Crystal, Space group, Method, Volume per atom [Å³/atom]
Sr2NiGa, Cmcm, r2SCAN, 33.2